DFT results

compound; space group; case; theory; remark; result
hydroxylated α-cristobalite SiO2(101) (single silanols, 4.9 OH/nm²); -; "N atom (in C6H19N3OTa; bonded to 2 C and Ta; N-C 1.46 Å, N-Ta 1.98 Å; one of 2 alike) of the adsorbed product of the step O-Ta(NMe2)4* + H2O → O-Ta(NMe2)3(OH)* + HNMe2 (earlier: Ta(NMe2)5 binds at O-H and loses NMe2 as HNMe2), coverage 0.61 × 10¹⁴ cm⁻²"; PBEsol ΔSCF on r2SCAN+rVV10 geometries; "its lab check passed, but had no case like this; the product may have lower forms"; nitrogen 1s ionisation energy referred to the adsorbate-free surface's vacuum level after calibration against a single measured line 404.17 eV
O-deficient site (V_O) with added Cl close to the a-SiO2/a-InGaZnO4 interface; -; 1.3 Å into the a-InGaZnO4 from interface 1; HISS; "one site in one model; shallow levels aren't counted"; only stable charge state within the gap of amorphous InGaZnO4 1 e
Ni adatom on a freestanding 2H-MoTe2 monolayer; -; -; rev-vdW-DF2; "the same atoms are lower as another defect; not checked against measurements"; formation energy of the neutral defect relative to bulk fcc Ni 1.76 eV
Si dangling bond (backed by three O) with added OH near the interface of SiO2 on Si(110); -; 4.3 Å into the a-SiO2 from interface 2; HSE06; "one site in one model; the site was built around H, so may be tight; a lower structure may be missing; not checked against measurements"; "binding energy (positive if bound) relative to a free OH radical, charge 0 before and after 5.94 eV; binding energy (positive if bound) relative to a free OH radical (Fermi level at the VBM of Si) 5.09 eV; binding energy (positive if bound) relative to a free OH radical (Fermi level at mid-gap of Si) 5.66 eV; binding energy (positive if bound) relative to a free OH radical (Fermi level at the CBM of Si) 5.94 eV"
OH_S in free-standing monolayer 1T-PtS2; -; -; HSE06; "a hybrid suits the metal reservoir poorly; not checked against measurements"; formation energy when neutral (from O2 gas, H2 gas and α-S) -0.35 eV
an isolated pair of neutral Ar and Sb atoms; -; lowest electronic state found, relative to the separate atoms; scalar-relativistic Hartree-Fock; not checked against measurements; "pair interaction energy at an interatomic distance of 0.6 Å 985.7 eV; pair interaction energy at an interatomic distance of 0.7 Å 587.7 eV; pair interaction energy at an interatomic distance of 0.8 Å 367.0 eV; pair interaction energy at an interatomic distance of 0.9 Å 241.8 eV; pair interaction energy at an interatomic distance of 1 Å 165.2 eV; pair interaction energy at an interatomic distance of 1.1 Å 115.2 eV"
*CNH → *CN + *H over Mo(111); -; -; optB88-vdW//rev-vdW-DF2; not checked against measurements; reaction energy with each species adsorbed separately -0.62 eV
diamond cubic Si; #227; complex formed by substitutional nitrogen and substitutional arsenic, ground-state structure at each charge state q; HSE06; -; "lowest eigenvalue of the elastic dipole tensor in charge state 0 (positive for lattice expansion) -19.5 eV; intermediate eigenvalue of the elastic dipole tensor in charge state 0 (positive for lattice expansion) -19.5 eV; P_1 in the 0 charge state (elastic dipole principal values ordered P_1 ≥ P_2 ≥ P_3, positive for dilatation of the crystal) 4.2 eV"